{"formula": "CH3CH2CH2* dissociation to CH3CH2CH* + H* at the (110) surface of molybdenum", "xc": "harmonic transition-state theory on r2SCAN+rVV10//rev-vdW-DF2", "remark": "the same calculation in rev-vdW-DF2 missed its lab check on barriers", "log10 of the forward rate coefficient in s⁻¹ at 200 °C": 7.7, "log10 of the forward rate coefficient in s⁻¹ at 300 °C": 8.7, "log10 of the forward rate coefficient in s⁻¹ at 400 °C": 9.3, "log10 of the reverse rate constant in s⁻¹ at 300 °C, per site at unit coverages": 3.9}
{"formula": "c-C5H5(a) + O(a) → c-[CCHCHCHCH](a) + OH(a) on Ru(0001)", "xc": "harmonic transition-state theory on optB88-vdW//rev-vdW-DF2", "remark": "the same calculation in rev-vdW-DF2 missed its lab check on barriers", "log10(kf/s⁻¹) at 200 °C, per site at unit coverages": -5.1, "log10(kf/s⁻¹) at 300 °C, per site at unit coverages": -2.0, "log10(kf/s⁻¹) at 400 °C, per site at unit coverages": 0.3, "log10 of the reverse rate constant in s⁻¹ at 300 °C, per site at unit coverages": 7.2}